Computed values

LAK on r²SCAN geometries run on InGaZnO4 (space group R3m) doped with 1.4×10²¹ cm⁻³ Se on 2.78% of the O sites, crystal with Ga and Zn in separate layers, periodic array of neutral dopants, site beside 1 Ga and 3 Zn, at the undoped r2SCAN lattice, site symmetry m, no spin-orbit coupling (remark: not checked against measurements) finished: calculated undoped host band gap = 1.981 eV
harmonic transition-state theory on r²SCAN+rVV10//rev-vdW-DF2 run on the reaction AlH(CH3)Cl* → AlHCl* + CH3* on Al-terminated γ-TiAl(110) (remark: the same calculation in rev-vdW-DF2 missed its lab check on barriers; the slab's lower magnetic state isn't used) finished: log₁₀ of the forward rate constant kf (s⁻¹) at 200 °C = 7.2, log₁₀ of the forward rate constant kf (s⁻¹) at 300 °C = 8.1, log₁₀ of the forward rate constant kf (s⁻¹) at 400 °C = 8.8, log10 of the reverse rate constant in s⁻¹ at 300 °C, per site at unit coverages = 11.3, log10 of the reactive uptake coefficient per gas-surface collision at T = 300 °C = 0.0
scalar-relativistic r²SCAN run on isolated neutral He–Br diatomic system, spin treatment: unrestricted, state: lowest found finished: 2M_S at R = 2.2 Å = 1, 2M_S at R = 2.4 Å = 1, 2M_S at R = 2.6 Å = 1, 2M_S at R = 2.8 Å = 1
HSE06 run on indium(III) phosphide, In vacancy (VIn), most favourable atomic arrangement for each defect charge finished: change in defect formation energy at -1.5% volumetric strain under hydrostatic deformation, charge state -3, Fermi level at the VBM = -142 meV, change in defect formation energy at +1.5% volumetric strain under hydrostatic deformation, charge state -3, Fermi level at the VBM = 113 meV, ΔEf at -2% biaxial strain in the (001) plane, lowest-energy defect orientation, q = -3, EF = E_VBM = -424 meV, ΔEf at +2% biaxial strain in the (001) plane, lowest-energy defect orientation, q = -3, EF = E_VBM = -265 meV, ΔE_form (-1% strain, uniaxial stress ∥ [110], q = -3, EF at VBM, most stable orientation) = -198 meV, ΔE_form (+1% strain, uniaxial stress ∥ [110], q = -3, EF at VBM, most stable orientation) = -63 meV
DD-r²SCAN run on β-silicon nitride [P63/m], vacancy–Ge complex (VSi–GeSi), most favourable atomic arrangement for each defect charge (remark: not checked against measurements) finished: lowest eigenvalue of the elastic dipole tensor in charge state -2, with the Fermi level at the VBM (positive for lattice expansion) = -5.9 eV, middle principal elastic dipole moment at charge -2, Fermi level at VBM (sign convention: positive expands the crystal) = 7.0 eV, largest elastic dipole eigenvalue at charge -2, Fermi energy at the valence-band maximum (positive if the lattice expands) = 11.1 eV
r²SCAN+rVV10 run on amorphous HfO2 with 6.7×10¹⁴ OH/cm², reaction [C2H5O]* + Hf(OtBu)4 → OtBu* + [C2H5O]Hf(OtBu)3 (Hf(OtBu)4 = tetrakis(tert-butoxo)hafnium) at a full inhibitor layer of ethanol (bound by EtOH + OH* → C2H5O* + H2O; 5.9 per nm²), cell footprint 1.19 nm² (remark: not checked against measurements; from a constrained structure, not a true saddle; one patch of a glass that a learned potential made; the constraint may raise the top) finished: apparent activation energy relative to the separated reactants = 1.92 eV
r²SCAN with semicore states run on am-InGaZnO4, Ga atom (bonded to 4 O at 1.81 to 1.85 Å), non-defective cell, melt-quench realization 7 (remark: such values missed their lab check; a learned potential made the glass) finished: nuclear quadrupole coupling constant C_Q of ⁷¹Ga = -17.5 MHz
r²SCAN+rVV10 run on antipolar Pbca phase of ZrO2 with Al and Ta substituted on 12.5% and 12.5% of the cation sites, respectively, unstressed, disorder represented by a single Zr24Al4Ta4O64 quasirandom cell finished: effective coordination of Al atoms = 5.2, d_mean(Al), bond length = 1.947 Å, effective coordination of Zr atoms = 6.8, d_mean(Zr), bond length = 2.141 Å, effective coordination of Ta atoms = 6.7, d_mean(Ta), bond length = 2.045 Å
ωB97M-V//ωB97X-D3(BJ) run on gaseous ZrCpH⁺, cation of: (cyclopentadienyl)hydridozirconium finished: ground-state multiplicity = 2
r²SCAN run on Si2N2O [Cmc21], O on N's site next to a vacancy of Si, charge -3, atom: N with 2 Si at 1.61 to 1.62 Å, 1.9 Å from the defect finished: ground-state Bader charge of N = -2.22 e, Bader charge difference Δq of N (defective minus pristine crystal) = 0.09 e
r²SCAN run on zinc(II) oxide [P63mc], Fe_Zn at the (0001) I2 stacking fault, in the q = +1 charge state finished: magnetic moment of Fe at the site nearest the fault plane = 4.01 μB, magnetic moment of Fe far from the fault = 4.02 μB
r²SCAN+rVV10 run on amorphous SiO2 with 4.1 OH per nm², reaction [C2H5O]* + MoO2Cl2 → Cl* + [C2H5O]MoO2Cl at a full inhibitor layer of ethanol (bound by EtOH + OH* → C2H5O* + H2O; 3.4 per nm²), 1.45 nm² cell (remark: not checked against measurements; one patch of a glass that a learned potential made; the slab has a lower form) finished: energy of the adsorbed products relative to the separated reactants = 0.14 eV, ΔE_rxn (separated reactants → separated products) = 0.45 eV
PBEsol run on polar orthorhombic (Pca21) Hf0.5Zr0.5O2 with Ce on 6.25% of the cation sites, (001) film at +3% biaxial strain, one quasi-random Hf15Zr15Ce2O64 cell, single domain, axis 1 the long one and 3 along the polarization as counted from fluorite (remark: not checked against measurements) finished: stiffness tensor element c11 = 142 GPa, stiffness tensor element c22 = 325 GPa, stiffness tensor element c33 = 315 GPa, stiffness tensor element c23 = 97 GPa, stiffness tensor element c13 = 43 GPa, stiffness tensor element c12 = 27 GPa
r²SCAN ΔSCF on HSE06 geometries run on SiO2 on 4H-SiC(11-20), Si atom (bonded to 4 C at 1.88 to 1.89 Å; 6.9 Å into the 4H-SiC from the interface) in a stack (remark: atoms' shifts narrowly missed their lab check; one small model of the interface; the frozen core made Si's shifts 12% too large in test molecules) finished: EB − ⟨EB⟩ for Si 2p (average taken inside the 4H-SiC) = 0.01 eV
r²SCAN run on Al3Y [P63/mmc], V_AlV_Y (remark: not checked against measurements) finished: association energy (Al vacancy and Y vacancy, energy released on pairing) = 0.09 eV
r²SCAN on r²SCAN+rVV10 geometries run on amorphous Al2O3 bearing 7.2 fluorine atoms per square nanometer, F atom (bonded to W; one of 3 alike) of intact adsorbed WF6, adsorption density 0.90 nm⁻² (remark: one small patch, and a learned potential made the glass; the surface is metastable, as it has a lower form; a bond of the surface opens; less sure, as electrons probably drifted into a level that the hole pulls down) finished: Bader atomic charge q(F) in the core-hole final state, hole charge counted = 0.07 e, Bader electrons gained by the adsorbate upon core-hole creation (overestimates the charge transfer) = 0.23